Calculated properties

KNaSnF6 (P312, #149) (on the lattice of KNaTiF6) was studied in hybrid DFT (HSE06), where its calculated band-gap energy equals 8.07 eV.
Within HISS, La2PtGe (Amm2) is found to have a calculated band-gap energy of 0.00 eV.
Within HISS+SOC, HgBe2S2Se (R3m) is found to have a calculated band-gap energy of 1.58 eV.
Within HISS, Pt2Te (P6_3/mmc, #194) is found to have a calculated band-gap energy of 0.00 eV.
Within HISS, CsAu2PSe4 (I222, #23) (at 1.5 GPa) is found to have a calculated band-gap energy of 2.35 eV.
Within hybrid DFT (HSE06), BeCu2BrCl3 (Cm) is found to have a calculated band-gap energy of 3.92 eV.
AlInGa2S4Se2 (P1) (+2.4% uniaxial strain along [010]) was studied in hybrid DFT (HSE06), where its calculated band-gap energy equals 1.65 eV.
Mg5ZnS2Te4 (P3m1, #156) (+2.4% biaxial strain in the (0001) plane, other dimensions held) was studied in DFT (PBEsol), where its calculated band-gap energy equals 1.54 eV.